Calculated properties

PET-OMat-S+D3(BJ) (machine-learned potential) gives cubic LiTaOsGe (F-43m) a longitudinal acoustic velocity (polycrystalline average) of 4.948 km/s, a polycrystalline shear wave velocity of 2.664 km/s and a ΘD (elastic) of 366.3 K.
r2SCAN gives rhombohedral BeZn4S4Te (R3m) (-3.6% uniaxial deformation along [11-20], cell otherwise fixed) (remark: without LO-TO splitting) a highest optical phonon frequency at Γ of 604 cm⁻¹.
r²SCAN+D3(BJ) predicts that rhombohedral BiSb3S2Te4 (R3m) (remark: without LO-TO splitting) has a highest optical phonon frequency at Γ of 225 cm⁻¹.
GLLB-SC gives rhombohedral boron subphosphide (B6P) (R-3m) a calculated energy band gap of 3.58 eV. In the lab, B6P (R-3m) shows a band gap of 3.3 eV (300 K, indirect).
r2SCAN predicts that tetragonal TaPd (P4/mmm) (remark: without LO-TO splitting) has a highest optical phonon frequency at Γ of 180 cm⁻¹.
r²SCAN+SOC predicts that rhombohedral SnIn2Te4 (R-3m) has an average DOS within approximately ±0.2 eV of the Fermi level of 0.246 states/eV per atom.
r²SCAN+D3(BJ) predicts that monoclinic AsPTe3 (Cm) has a volume of 28.3 A^3/atom.
r2SCAN gives trigonal Cd3HgSTe3 (P3m1) (-1.5% uniaxial deformation along [11-20], cell otherwise fixed) (remark: without LO-TO splitting) a highest optical phonon frequency at Γ of 268 cm⁻¹.
PBEsol predicts that Ta3Pd2 (I4/mmm) (-1% biaxial strain in the (001) plane) has a volume of 16.3 A^3/atom.
MS0 gives 1T-vanadium ditelluride ((0001) biaxial strain, ε∥ = -4.5%, ε⊥ = 0) a net magnetization of 0.45 μB per atom.
HSE06 gives tetragonal SrCu2In2 (I4/mmm) (remark: without LO-TO splitting) a highest optical phonon frequency at Γ of 156 cm⁻¹.
optB88-vdW predicts that tetragonal La4SnSe3 (I4/mmm) (uniaxial [100] strain of +1.6%) has an average DOS within approximately ±0.2 eV of the Fermi level of 0.500 states/eV per atom.
HISS+SOC gives monoclinic AgAl7 (C2/m) (constrained to the CuAl7 lattice) an average DOS within approximately ±0.2 eV of the Fermi level of 0.284 states/eV per atom.
LDA gives ThCr2Si2-type SrCo2Si2 a volume of 15.6 A^3/atom.
PET-OMat-S (machine-learned potential) gives tetragonal LaTi2Ga2 (I4/mmm) a volume of 21.4 A^3/atom.
PET-MAD-S 1.6 (machine-learned potential) predicts that orthorhombic TiGeO4 (Cmmm) (uniaxial [001] strain of +1.5%) has a strain-induced change in total energy of 2.671 meV/atom and a uniaxial normal stress (compression negative) of 5.762 GPa.